La2SF4 (space group P4_2/mnm, tetragonal) by r²SCAN => linear pressure coefficient of Eg 49.3 meV/GPa, computed volumetric deformation potential of the energy gap -4.95 eV, computed volume deformation potential of the minimum direct band gap -4.95 eV, B 100 GPa
LaBN2 (space group P-1, triclinic) by r²SCAN => linear pressure coefficient of Eg -12.6 meV/GPa, computed volumetric deformation potential of the energy gap 1.50 eV, computed volume deformation potential of the minimum direct band gap -1.27 eV, B 119 GPa
In(NH3)(NH2)F2 (space group P2_1/c, monoclinic) by r2SCAN+rVV10 => linear pressure coefficient of Eg 60.6 meV/GPa, computed volumetric deformation potential of the energy gap -2.51 eV, computed volume deformation potential of the minimum direct band gap -2.51 eV, B 41.5 GPa
BaGd2S4 (space group Pnma, orthorhombic) by r2SCAN+rVV10 => linear pressure coefficient of Eg -45.5 meV/GPa, computed volumetric deformation potential of the energy gap 2.72 eV, computed volume deformation potential of the minimum direct band gap 2.72 eV, d ln M/d ln V 0.01, B 59.7 GPa